Calculated properties

Crystal	Space group	System	Functional	Result
Ga₄AlAs₅	R3m, No. 160	-	a photovoltaic cell's simulation (drift-diffusion, with HSE06's gap and AMSET on r2SCAN's bands)	solar cell efficiency 19.6 %; fill factor under solar illumination 79 %; short-circuit photocurrent normalised to incident solar power 307 mA/W; open-circuit voltage (VOC) in sunlight 0.80 V
Mg3In4Te9	C2	light: sun, lifetime: 1, gap: HSE06, bands: semilocal	a photovoltaic cell's simulation (drift-diffusion, with HSE06's gap and AMSET on r2SCAN's bands)	solar cell efficiency 17.9 %; open-circuit voltage (VOC) in sunlight 0.93 V; short-circuit photocurrent normalised to incident solar power 241 mA/W; fill factor under solar illumination 80 %
AgZn2InSe4	I-4	light: sun, lifetime: 1, gap: HSE06, bands: hse06	a photovoltaic cell's simulation (drift-diffusion, with HSE06's gap and carriers and r2SCAN+rVV10's spectrum)	solar cell efficiency 18.5 %; open-circuit voltage (VOC) in sunlight 0.75 V; short-circuit photocurrent normalised to incident solar power 315 mA/W; fill factor under solar illumination 78 %
CdAlSbSe	Pca21	light: sun, lifetime: 1, gap: HSE06, bands: semilocal	a photovoltaic cell's simulation (drift-diffusion, with HSE06's gap and AMSET on r2SCAN's bands)	solar cell efficiency 18.4 %; open-circuit voltage (VOC) in sunlight 0.98 V; short-circuit photocurrent normalised to incident solar power 230 mA/W; fill factor under solar illumination 81 %
AgZn₂InSe₃S	P1, No. 1	light: sun, lifetime: 1, gap: HSE06, bands: semilocal	a photovoltaic cell's simulation (drift-diffusion, with HSE06's gap and AMSET on r2SCAN's bands)	solar cell efficiency 18.3 %; open-circuit voltage (VOC) in sunlight 0.87 V; short-circuit photocurrent normalised to incident solar power 265 mA/W; fill factor under solar illumination 79 %